Calculated properties

Compound; Symmetry; Method; Result
brucite-type manganese dihydroxide; -; r2SCAN+U+rVV10; "exfoliation energy 37.7 meV/Å²; exfoliation energy without the dispersion term 22.5 meV/Å²"
trigonal Cr4Ge2O9Cl2; P321, trigonal; r2SCAN+U+rVV10; exfoliation energy 7.5 meV/Å²
rhombohedral chromium silicon tritelluride; R-3, rhombohedral; r2SCAN+rVV10; exfoliation energy 17.8 meV/Å²
CuSiO3; Pmma; r2SCAN+rVV10; "exfoliation energy 36.2 meV/Å²; exfoliation energy without the dispersion term 16.0 meV/Å²"
Ra4Hg4As; P-3m1; r2SCAN+D4; "exfoliation energy 22.2 meV/Å²; exfoliation energy without the dispersion term 17.1 meV/Å²"
Mo2CCl2; P-3m1; r2SCAN+rVV10; "exfoliation energy 19.2 meV/Å²; depth of a free layer's highest filled level below the vacuum's 4.79 eV; net moment of a free layer 0 μB per nm²; theoretical excess of a free layer's least direct gap over its band gap 0.21 eV; theoretical excess of a free layer's band gap over the crystal's 0.08 eV"
Si3O5S; C2/m; r2SCAN+rVV10; exfoliation energy 7.3 meV/Å²
Te2SO7; Pmn21; r2SCAN+rVV10; "exfoliation energy 45.6 meV/Å²; exfoliation energy without the dispersion term 29.4 meV/Å²"